We ran r2SCAN meta-GGA on MnFe6Ga6 (R-3m, rhombohedral) and found that its ΔEf is 0.07 eV/atom.
We ran r2SCAN+rVV10 on K2Se3 (potassium triselenide) (Cmc21, orthorhombic) and found that its ΔEf is -0.96 eV/atom.
We ran r2SCAN meta-GGA on Sc4ZrO (C2/c, monoclinic) and found that its ΔEf is -1.05 eV/atom.
We ran r2SCAN meta-GGA on Cu3Au-type NbIr3 and found that its ΔEf is -0.68 eV/atom.
We ran r2SCAN meta-GGA on Ca2B2O5 (calcium pyroborate) (P212121, orthorhombic) and found that its ΔEf is -3.07 eV/atom. Experiment gives Ca2B2O5 (phase not stated) a formation enthalpy of -651.6 kcal/mol (298 K).
We ran r2SCANh on Li4Ni2Fe5O12 (P21, monoclinic) and found that its ΔEf is -1.82 eV/atom.
We ran HSE06 hybrid DFT on CaBeO2 (I-42d, tetragonal) and found that its ΔEf is -2.74 eV/atom.
We ran r2SCAN+rVV10 on Sr6Pb2O (P21/c) and found that its ΔEf is -1.12 eV/atom.
When TiW (Cmmm) is calculated with r2SCAN meta-GGA, the ΔEf is 0.01 eV/atom.
When Ag8Cu8Zn8Sn7ReSe32 (I-4, tetragonal) is calculated with r2SCAN+rVV10, the ΔEf is -0.39 eV/atom.
We ran r2SCAN meta-GGA on FeCoB2 (P21/m, monoclinic) and found that its ΔEf is -0.24 eV/atom.
When Cd8Zn8OSe8S7 (P1, triclinic) (NSP calculation) is calculated with r2SCAN meta-GGA, the ΔEf is -0.79 eV/atom.
We ran r2SCAN0 on Ba7PbAl16O32 (P3, trigonal) and found that its ΔEf is -3.30 eV/atom.
We ran r2SCAN meta-GGA on Sr6Ca7 (R-3m, rhombohedral) and found that its ΔEf is 0.01 eV/atom.
We ran r2SCAN+rVV10 on Ni2Te4I (C2/m) and found that its ΔEf is -0.16 eV/atom.
When orthorhombic distrontium germanide (Pnma, orthorhombic) is calculated with HSE06 hybrid DFT, the ΔEf is -0.58 eV/atom.
We ran r2SCAN meta-GGA on Fe2P-type Pd2Ge and found that its ΔEf is -0.52 eV/atom.
We ran r2SCAN+rVV10 on calcium ferrite-type NaScTiO4 and found that its ΔEf is -3.28 eV/atom.
We ran GGA-PBEsol on Co7Pt (Fm-3m, cubic) and found that its ΔEf is 0.01 eV/atom.
We ran r2SCAN meta-GGA on Hf5Se4 (I4/m, tetragonal) and found that its ΔEf is -1.06 eV/atom.
When Zr4AsTe5 (C2/m, monoclinic) is calculated with r2SCAN meta-GGA, the ΔEf is -1.10 eV/atom.
We ran r2SCAN meta-GGA on ordered CdTe0.75Se0.25 (I-42m, tetragonal) and found that its ΔEf is -0.61 eV/atom.
We ran r2SCAN+rVV10 on Ca(SCN)2 (calcium thiocyanate) (C2/c, monoclinic) and found that its ΔEf is -0.54 eV/atom.
When MoNiB2 (Pnma, orthorhombic) is calculated with r2SCAN meta-GGA, the ΔEf is -0.39 eV/atom.